Computed values

[TPSS] Sr2BiTaO6 (space group Fm-3m): electron effective mass m* = 0.57 m_e